First-principles data

Q: What does PBEsol+DMFT at 600 K give for HfMoN in P4/nmm?
A: The magnetic ions' share of the states at the poorer edge of the gap by DMFT, taken as 0 if there is no gap or a wide band sets it is 0.00 %.

Q: What does PBEsol+DMFT at 600 K with a fixed double counting give for Hf4NbC5 in R-3m?
A: The magnetic ions' share of the states at the poorer edge of the gap by DMFT, taken as 0 if there is no gap or a wide band sets it is 0.00 %.

Task: estimate the PBEsol+DMFT at 600 K with a fixed double counting result for TiPd2Zn in Fm-3m (double counting: fixed, bands: pbesol, kelvin: 600).
Answer: magnetic ions' share of the states at the poorer edge of the gap by DMFT, taken as 0 if there is no gap or a wide band sets it 0.00 %

Q: What does PBEsol+DMFT at 600 K with a fixed double counting give for Co4Ni in P63/mmc?
A: The magnetic ions' share of the states at the poorer edge of the gap by DMFT, taken as 0 if there is no gap or a wide band sets it is 0.00 %.

Task: estimate the r²SCAN+DMFT at 600 K with a fixed double counting result for Co4Pd5 in I4/mmm (double counting: fixed, bands: r2scan, kelvin: 600).
Answer: magnetic ions' share of the states at the poorer edge of the gap by DMFT, taken as 0 if there is no gap or a wide band sets it 0.00 %

Q: What does PBEsol+DMFT at 600 K with a fixed double counting give for Co2Si in I4/mcm (double counting: fixed, bands: pbesol, kelvin: 600)?
A: The magnetic ions' share of the states at the poorer edge of the gap by DMFT, taken as 0 if there is no gap or a wide band sets it is 0.00 %.

Q: What does r²SCAN+DMFT at 600 K with a fixed double counting give for Mg4Sc5Ti3S16 in R-3m (double counting: fixed, bands: r2scan, kelvin: 600)?
A: The magnetic ions' share of the states at the poorer edge of the gap by DMFT, taken as 0 if there is no gap or a wide band sets it is 0.00 %.

Task: estimate the PBEsol+DMFT at 600 K with a fixed double counting result for Pt2NiIn in I4/mmm.
Answer: magnetic ions' share of the states at the poorer edge of the gap by DMFT, taken as 0 if there is no gap or a wide band sets it 0.00 %